The (101) facet of stannite-type CFTSe (top layer half a layer of Sn, then Se) was studied in r2SCAN meta-GGA, where its sphere-integrated magnetisation of the outermost iron atoms equals 3.45 Bohr magnetons.
The (010) facet of triiron nitride (Fe3N) (C2221, no. 20) (top layer N, then 2 Fe) was studied in r2SCAN meta-GGA, where its sphere-integrated magnetisation of the outermost iron atoms equals 2.80 Bohr magnetons.
Within r2SCAN meta-GGA, the (01-12) facet of CoNi4 (R-3m, no. 166) (top layer Ni, then Ni and Co) is found to have a sphere-integrated magnetisation of the outermost nickel atoms of 0.89 Bohr magnetons and a sphere-integrated magnetisation of the outermost cobalt atoms of 2.03 Bohr magnetons.
The (010) facet of C4H6Mn2O6 (P21/c, no. 14) (top layer H2O, then O) was studied in r2SCAN+U+rVV10, where its sphere-integrated magnetisation of the outermost manganese atoms equals 3.98 Bohr magnetons.
The (100) facet of beta-Gd2B4O9 (top layer half a layer of B, then O) was studied in r2SCAN meta-GGA, where its sphere-integrated magnetisation of the outermost gadolinium atoms equals 6.84 Bohr magnetons.
Within r2SCAN meta-GGA, the (100) surface of MnNb2Se4 (C2/m) (ending in half a plane of Mn over Se) is found to have a sphere-integrated magnetisation of the outermost manganese atoms of 4.08 Bohr magnetons.
The (100) facet of EuPt2 (Fd-3m, no. 227) (top layer half a layer of Eu, then 2 Pt) was studied in r2SCAN meta-GGA, where its sphere-integrated magnetisation of the outermost europium atoms equals 6.90 Bohr magnetons.
The (100) facet of Nb3CrB7 (Cmcm, no. 63) (top layer Nb3CrB7, then Nb3CrB7) was studied in r2SCAN meta-GGA, where its sphere-integrated magnetisation of the outermost chromium atoms equals 2.78 Bohr magnetons.
The (010) facet of Ca2CoRhSn4 (Amm2, no. 38) (top layer Ca2CoRhSn4, then Ca2CoRhSn4) was studied in r2SCAN meta-GGA, where its sphere-integrated magnetisation of the outermost cobalt atoms equals 1.58 Bohr magnetons.
Within r2SCAN meta-GGA, the (110) facet of CsCl-type YbPd (top layer YbPd, then YbPd) is found to have a sphere-integrated magnetisation of the outermost ytterbium atoms of 0.22 Bohr magnetons.
Within r2SCAN+rVV10, the (10-1) facet of C5H10CuO6 (P21, no. 4) (top layer H (out of H3O4), then H2O4 (out of H3O4) and H) is found to have a sphere-integrated magnetisation of the outermost copper atoms of 0.65 Bohr magnetons.
The (10-11) surface of alpha-NaFeO2 (R-3m) (ending in half a plane of Na over O) was studied in r2SCAN+U, where its sphere-integrated magnetisation of the outermost oxygen atoms equals 0.32 Bohr magnetons and its sphere-integrated magnetisation of the outermost iron atoms equals 3.87 Bohr magnetons.
The (1-10) facet of C22H18CuN10O14S4 (P-1, no. 2) (top layer O, then half a layer of O2N2H2, H, C2O and N) was studied in r2SCAN+rVV10, where its sphere-integrated magnetisation of the outermost copper atoms equals 0.66 Bohr magnetons.
Within r2SCAN meta-GGA, the (10-1) surface of CaAg2IrF8 (P2/m) (ending in 2 F over F) is found to have a sphere-integrated magnetisation of the outermost iridium atoms of 0.43 Bohr magnetons.
The (20-1) facet of Ba2Mn2As2O (C2/m, no. 12) (top layer As, then Mn) was studied in r2SCAN meta-GGA, where its sphere-integrated magnetisation of the outermost manganese atoms equals 3.73 Bohr magnetons.
The (021) facet of Cs2CoO3 (Cmce, no. 64) (top layer Cs, then O (out of CoO), Cs, O, Co (out of CoO), O and 2 O) was studied in r2SCAN+U, where its sphere-integrated magnetisation of the outermost oxygen atoms equals 0.50 Bohr magnetons and its sphere-integrated magnetisation of the outermost cobalt atoms equals 2.82 Bohr magnetons.
The (100) facet of UPdGe (Pnma, no. 62) (top layer U, then PdGe) was studied in r2SCAN meta-GGA, where its sphere-integrated magnetisation of the outermost uranium atoms equals 2.64 Bohr magnetons.
The (111) facet of full-Heusler Co2FeAl (top layer half a layer of Fe, then Co) was studied in r2SCAN meta-GGA, where its sphere-integrated magnetisation of the outermost iron atoms equals 3.06 Bohr magnetons and its sphere-integrated magnetisation of the outermost cobalt atoms equals 1.68 Bohr magnetons.
The (010) surface of MnFeO(BO3) (Pnma) (ending in half a plane of MnFeO(BO3) over MnFeO(BO3)) was studied in r2SCAN+U, where its sphere-integrated magnetisation of the outermost manganese atoms equals 4.00 Bohr magnetons, its sphere-integrated magnetisation of the outermost iron atoms equals 3.38 Bohr magnetons and its sphere-integrated magnetisation of the outermost oxygen atoms equals 0.08 Bohr magnetons.
Within r2SCAN meta-GGA, the (10-10) facet of NiPt3 (P63/mmc, no. 194) (top layer NiPt, then 2 Pt) is found to have a sphere-integrated magnetisation of the outermost nickel atoms of 1.10 Bohr magnetons.
Within r2SCAN meta-GGA, the (110) facet of europium digermanide (EuGe2) (Cmmm, no. 65) (top layer half a layer of Eu, then Ge) is found to have a sphere-integrated magnetisation of the outermost europium atoms of 6.85 Bohr magnetons.
Within r2SCAN meta-GGA, the (10-1) surface of Ag3F8 (P21/c) (ending in half a plane of Ag over AgF3) is found to have a sphere-integrated magnetisation of the outermost silver atoms of 0.52 Bohr magnetons.
Within r2SCAN meta-GGA, the (10-11) surface of La6IrO12 (R-3) (ending in O over LaO) is found to have a sphere-integrated magnetisation of the outermost iridium atoms of 1.16 Bohr magnetons.
The (111) facet of L21 Co2MnSb (top layer half a layer of Mn, then Co) was studied in r2SCAN meta-GGA, where its sphere-integrated magnetisation of the outermost manganese atoms equals 3.85 Bohr magnetons and its sphere-integrated magnetisation of the outermost cobalt atoms equals 1.38 Bohr magnetons.